In experiments on Fe2O3 (α), the band gap is 2.1 eV (approximate, n-type). Calculations on Fe2O3 (Cmc21) with r2SCAN+U yield a calculated band gap of 3.1 eV. With HSEsol, we obtain for RuAg$_2$CO$_2$F$_6$ (P-1) (remark: the magnetic order is undecided) a magnetic moment of 0.0 μB/atom. With r2SCAN+rVV10, we obtain for Cu2PSe4F (Fmm2) a formation energy of -0.5 eV/atom. With r²SCAN, we obtain for BaGe$_2$NbN$_5$ (P2$_1$/c) a density of 5.30 g/cm³, an energy above competing phases of 8 meV/atom and a cohesive energy of 5.17 eV/atom. Calculations on Mo2Rh15Pd (P-6m2) with r²SCAN yield a formation energy of -0.1 eV/atom. Calculations on Rh$_5$Ba$_2$B$_4$ (Fmmm) with r²SCAN yield a density of 8.35 g/cm³, an energy above competing phases of 6 meV/atom, a cohesive energy of 5.63 eV/atom and a states at Fermi level of 0.44 per eV per atom. Calculations on GaSiO$_2$ (P1) with r²SCAN yield a density of 3.26 g/cm³, an energy above competing phases of 58 meV/atom, a cohesive energy of 5.50 eV/atom and a states at Fermi level of 0.07 per eV per atom. Calculations on SnCo$_{10}$Fe$_7$Ge$_2$ (I4/mmm) with r²SCAN yield a density of 8.68 g/cm³, an energy above competing phases of 23 meV/atom, a cohesive energy of 4.72 eV/atom and a states at Fermi level of 0.24 per eV per atom.